MS1 predicts that Y2Fe4Si3Ge in Amm2, #38 ((001) plane strained biaxially by -1.2%) has a calculated E_gap of 0.00 eV.